First-principles data

At the r2SCAN level, Ca7O2Sb3 (No. 139) shows an interband ε2 (0.5 eV) of 13, an interband ε2 (0.75 eV) of 11, an interband ε2 (1 eV) of 6.8, an interband ε2 (1.25 eV) of 1.9, an interband ε2 (1.5 eV) of 0.81 and an interband ε2 (2 eV) of 0.49. According to r2SCAN+rVV10, Au2CaSb2Sr (No. 164) has an interband ε2 (0.5 eV) of 11, an interband ε2 (0.75 eV) of 9.0, an interband ε2 (1 eV) of 7.3, an interband ε2 (1.25 eV) of 6.2, an interband ε2 (1.5 eV) of 6.9 and an interband ε2 (2 eV) of 21. At the r2SCAN level, Mg3Y4Zn (No. 123) shows an interband ε2 (3 eV) of 11 and an interband ε2 (5 eV) of 4.9. At the r2SCAN level, CaLaIr4 (F-43m) shows an interband ε2 (0.5 eV) of 58, an interband ε2 (0.75 eV) of 70, an interband ε2 (1 eV) of 50, an interband ε2 (1.25 eV) of 57, an interband ε2 (1.5 eV) of 67 and an interband ε2 (2 eV) of 33. At the r2SCAN level, Y2RhIrGa4 (Amm2) shows an interband ε2 (0.5 eV) of 42, an interband ε2 (0.75 eV) of 33, an interband ε2 (1 eV) of 25, an interband ε2 (1.25 eV) of 23, an interband ε2 (1.5 eV) of 16 and an interband ε2 (2 eV) of 17. According to r2SCAN, LaNi2Cu9 (I41/amd) has an interband ε2 (3 eV) of 12 and an interband ε2 (5 eV) of 5.7. At the r2SCAN level, Hf4Ru3Zn (No. 47) shows an interband ε2 (0.5 eV) of 17, an interband ε2 (0.75 eV) of 18, an interband ε2 (1 eV) of 28, an interband ε2 (1.25 eV) of 34, an interband ε2 (1.5 eV) of 35 and an interband ε2 (2 eV) of 27. At the r2SCAN level, Al3MgRh2 (No. 63) shows an interband ε2 (3 eV) of 4.6 and an interband ε2 (5 eV) of 8.1.